Relaxed structures from a DFT study of these cases:
- the reaction Cd* + 2 F* → Cd vacancy + CdF2(g) at a top Cd atom (originally bonded to 7 F) on CdF2(111)
- the reaction Cd* + 2 F* + 2 NH3(g) → Cd vacancy + CdF2(NH3)2(g) at a top Cd atom (originally bonded to 7 F) on CdF2(111)
- the etch reaction CdF2(s) + 2 NH3(g) → CdF2(NH3)2(g) of bulk CdF2 (Fm-3m)
- a top Cd atom (originally bonded to 7 F) carrying 1 NH3 on CdF2(111)

They can include metastable forms and reference structures, such as a clean host or a free molecule. Learned potentials proposed many of the starting structures, and made any amorphous part.

A slab (36 Cd, 72 F, 6 H and 2 N atoms), relaxed in r2SCAN+rVV10 with the first 24 atoms held:
116
Lattice="13.1402 0 0 6.5701 11.3798 0 0 0 27.5" pbc="T T F"
F 0 -0.001 6.001
F 6.57 0 6.001
F 3.285 1.897 6.001
F 9.856 1.896 6
F 6.569 3.794 6.001
F 13.14 3.795 6.001
F 3.284 5.689 6.001
F 9.854 5.689 6.001
F 6.571 7.588 6.001
F 13.14 7.586 6.001
F 9.855 9.484 6
F 16.425 9.484 6.001
Cd 2.191 0 6.79
Cd 8.761 0 6.79
Cd 5.476 1.897 6.79
Cd 12.045 1.897 6.79
Cd 2.19 3.793 6.79
Cd 8.761 3.793 6.791
Cd 5.476 5.689 6.791
Cd 12.046 5.69 6.79
Cd 8.76 7.586 6.79
Cd 15.331 7.586 6.79
Cd 5.476 9.483 6.79
Cd 12.046 9.483 6.789
F 10.952 0.004 7.565
F 1.096 1.897 7.563
F 7.669 1.895 7.565
F 4.377 3.8 7.569
F 10.948 3.793 7.566
F 7.661 5.689 7.566
F 14.241 5.691 7.571
F 4.377 7.58 7.569
F 10.948 7.587 7.565
F 7.669 9.485 7.566
F 14.236 9.482 7.565
F 10.952 11.376 7.565
F 2.194 0.002 9.117
F 5.464 1.916 9.105
F 12.05 1.901 9.117
F 2.195 3.799 9.124
F 8.755 3.796 9.117
F 5.461 5.69 9.128
F 12.066 5.691 9.108
F 8.755 7.583 9.117
F 15.336 7.582 9.125
F 5.464 9.463 9.105
F 12.05 9.478 9.117
F 15.335 11.377 9.118
Cd 4.378 0.007 9.885
Cd 1.096 1.888 9.877
Cd 7.66 1.907 9.885
Cd 4.371 3.806 9.92
Cd 10.96 3.795 9.884
Cd 7.667 5.69 9.882
Cd 14.249 5.692 9.917
Cd 10.961 7.585 9.886
Cd 17.511 7.574 9.922
Cd 7.66 9.472 9.886
Cd 14.235 9.491 9.88
Cd 17.519 11.372 9.885
F 6.55 0.04 10.64
F 9.894 5.689 10.644
F 6.551 11.34 10.64
F 3.293 1.912 10.677
F 9.859 1.901 10.661
F 6.551 3.796 10.676
F 13.156 3.806 10.67
F 16.413 5.689 10.737
F 6.551 7.583 10.678
F 13.156 7.575 10.677
F 9.857 9.478 10.661
F 16.435 9.47 10.68
F 10.944 0.008 12.214
F 1.054 1.817 12.152
F 7.673 1.915 12.211
F 10.972 3.79 12.214
F 7.74 5.689 12.158
F 10.969 7.588 12.217
F 7.671 9.465 12.212
F 14.196 9.564 12.154
F 10.938 11.379 12.21
F 4.367 3.817 12.29
F 14.239 5.69 12.304
F 4.365 7.56 12.295
Cd 6.562 0.024 12.983
Cd 3.27 1.865 12.99
Cd 9.86 1.902 12.99
Cd 13.14 3.75 12.974
Cd 6.601 3.799 12.992
Cd 9.868 5.691 12.98
Cd 6.597 7.577 12.995
Cd 13.136 7.632 12.99
Cd 9.856 9.48 12.989
Cd 16.409 9.516 12.99
Cd 6.563 11.356 12.983
Cd 16.415 5.683 13.097
F 8.754 0.031 13.792
F 5.483 1.886 13.789
F 12.039 1.886 13.808
F 2.061 3.551 13.837
F 8.793 3.793 13.794
F 12.015 5.691 13.83
F 8.788 7.587 13.793
F 15.197 7.834 13.842
F 5.481 9.494 13.791
F 12.03 9.505 13.795
F 8.75 11.353 13.795
F 5.741 5.684 13.854
N 16.388 5.729 15.322
H 12.914 5.355 15.552
H 16.667 6.649 15.64
H 3.901 5.053 15.697
H 15.44 5.528 15.677
N 13.606 5.11 16.259
H 13.566 4.103 16.374
H 13.285 5.513 17.131

A molecule (1 Cd, 2 F, 6 H and 2 N atoms), relaxed in r2SCAN+rVV10:
11
pbc="F F F"
Cd -0.424 -0.719 -0.23
F 0.455 -1.279 -1.97
F -1.79 -0.995 1.244
N 0.958 -0.663 1.694
H 1.606 -1.432 1.815
H 0.143 -0.828 2.281
H 1.42 0.18 2.009
N -0.603 1.271 -1.5
H -0.084 2.11 -1.276
H -1.533 1.551 -1.783
H -0.149 0.804 -2.284
